Computed values

r2SCAN+rVV10 gives Si₂H₆ on substrate-free graphene (intact molecule, surface coverage 0.77 nm^-2) a shortest nonbonded Si···C distance between adsorbate Si and surface C of 3.59 Å, a largest Si-Si bond length change upon adsorption of 0.018 Å and a largest Δd(Si-H) on adsorption of 0.001 Å.